{"compound": "RbZnAlP2", "space_group": "I-4m2", "method": "Boltzmann equation in r2SCAN", "relative coherence contribution to the lattice thermal conductivity at 300 K (BTE, r2SCAN) [%]": 2, "lattice thermal conductivity (κxx + κyy + κzz)/3 at 300 K (r2SCAN, BTE) [W m-1 K-1]": 4.06}